r²SCAN gives cesium manganese oxide (CsMnO₂) (Cmce) a magnetic moment of 1.00 μB/atom.
GGA-PBE predicts that triiron aluminide (Fm3̄m) has a magnetic moment of 1.49 μB/atom. When Fe3Al (Fm-3m) is measured, the saturation moment per atom is 1.3 μB.
RPBE gives intermetallic Fe₂RhCoAl₄ (P4/mmm) a magnetic moment of 0.15 μB/atom.
r2SCAN+rVV10 gives silver chromium disulfide (R3m) (ε = +2% along [0001], all other strain components zero) a magnetic moment of 0.75 μB/atom.
SCAN gives CrMnP2 (P-3m1) (remark: doubtful) a magnetic moment of 0.22 μB/atom.
GGA-PBEsol predicts that europium gallium oxide (EuGaO₃) (C2/m) has a magnetic moment of 1.20 μB/atom.
GGA-PBE predicts that sodium lithium nickel oxide (NaLiNi₂O₄) (C2/m) (+1% equibiaxial strain in (001)) has a magnetic moment of 0.25 μB/atom.
GGA-PBE predicts that MnSO4 (Cmcm) (+2.4% uniaxial strain along [010]) has a magnetic moment of 0.83 μB/atom.
r²SCAN gives CaAlVO5 (P3121) a magnetic moment of 0.00 μB/atom.
r²SCAN predicts that strontium lanthanum manganese oxide (Sr₄LaMn₅O₁₅) (C2/m) has a magnetic moment of 0.64 μB/atom.
PBE+U gives RbMnSb (P4/nmm) a magnetic moment of 0.00 μB/atom.
r²SCAN gives ZnMnPO₅ (C2/c) a magnetic moment of 0.50 μB/atom.